{"compound": "Al2RhO5", "space_group": "P21/c", "method": "r2SCAN meta-GGA", "remark": "the magnetic order is undecided", "maximum local magnetic moment [μ_B]": 0.39, "saturation magnetization [T]": 0.13, "modulus of the electron spin polarization P(EF) [%]": 25}
{"compound": "MoCo3Ni3", "space_group": "P21/m", "method": "r2SCAN meta-GGA", "remark": "the magnetic order is undecided", "total magnetic moment per atom [Bohr magnetons per atom]": 0.78}